Simulation summary

Task: estimate the PBEsol on HSE06 geometries result for the (Ca_Zr–Vac_O) defect complex in monoclinic ZrO2 (charge -1, spin 1/2, on the O site with 3 Zr at a mean 2.09 Å, about C1 symmetry, nucleus: Zr with 6 O at 2.05 to 2.27 Å, 3.48 Å from the atom with the most spin) (remark: not checked against measurements).
Answer: quadrupole coupling eQVzz/h of ⁹¹Zr -44.7 MHz

Task: estimate the r2SCAN on HSE06 geometries result for the (Al_Hf–C_O) defect complex in ordered Hf0.5Zr0.5O2 (space group Pc) (polar orthorhombic phase, Hf and Zr in alternate (001) planes, charge 0, spin 1/2, on the O site with 2 Hf and 1 Zr at a mean 2.11 Å, about C1 symmetry, nucleus: Zr with 7 O at 2.03 to 2.78 Å and 1 C at 2.31 Å, 2.31 Å from the atom with the most spin).
Answer: quadrupole coupling eQVzz/h of ⁹¹Zr 23.5 MHz and net spin on the atom (in its Voronoi cell) -0.002 electrons